Calculated properties

At the MACE-MPA-0+D3(BJ) (machine-learned potential) level, As4Se5 in P21/m (at 6 GPa) shows an average volume per atom of 22.9 Å3/atom.

At the PET-MAD-S 1.6 (machine-learned potential) level, C4Hf2TaV3 in C2 shows an aggregate shear-wave velocity V_S of 3.499 km s⁻¹ and a Debye temperature from elastic constants of 498.5 K.

At the DFT-r2SCAN level, BeNa2S4Sn in I-4 shows a calculated E_g^dir of 2.898 eV.

According to DFT-HSE06, Cs2FNbO3 in I4mm has a calculated E_g^dir of 3.770 eV.

According to Stillinger-Weber (force field), Cd4S2SeTe in R3m (uniaxially strained by +0.75% along [1-100]) has an E_strain of 0.363 meV atom⁻¹ and a stress along the uniaxial loading direction (positive for tension) of 0.560 GPa.

According to HSEsol, C3Mg2N6Zn in C2/m (P = 4 GPa) has a calculated E_g^dir of 4.617 eV.

At the DFT-PBEsol level, SrCaIr2Fe2Ge4 in C222 (remark: doubtful: it relaxed to a cell whose proportions differ from the given one's by over 8%) shows an average volume per atom of 17.4 Å3/atom.

According to DFT (LDA), F6Se in Im-3m (P = 8 GPa) has an average volume per atom of 11.9 Å3/atom.